DFT results

compound & symmetry & case & theory & plasma frequency of the Drude term [eV] \\
\hline
CuNb₂C MAX phase & - & wavelength: 800, thickness: 10 & PBEsol, from the optical spectrum & 4.21 \\
HgLi₉ & P4/mmm & - & r2SCAN, from the optical spectrum & 5.76 \\
BaGa4 & I4/mmm & - & r2SCAN, from the optical spectrum & 4.80 \\
Zr₅Rb₂Se₆S₂ & P3̄m1 & - & r2SCAN, from the optical spectrum & 3.19 \\
NiAs-type zirconium monotelluride & P6₃/mmc & - & r2SCAN+D4, from the optical spectrum & 2.80 \\
Pd₂MgK₂ & P4/nmm & - & r2SCAN, from the optical spectrum & 3.40 \\
Sr₂As & I4/mmm & - & r2SCAN+rVV10, from the optical spectrum & 1.54 \\
BaSbTe₂ & P4/mmm & wavelength: 633, thickness: 10 & PBEsol, from the optical spectrum & 5.45 \\
PtGa & P213 & - & r2SCAN, from the optical spectrum & 3.30 \\
IrRhO₄ & P2₁/c & - & r2SCAN, from the optical spectrum & 3.21 \\
YPdIn2 & Cmcm & wavelength: 633, thickness: 10 & PBEsol, from the optical spectrum & 3.76 \\
Cu₃LiS₈ & R3̄ & - & r2SCAN, from the optical spectrum & 3.69 \\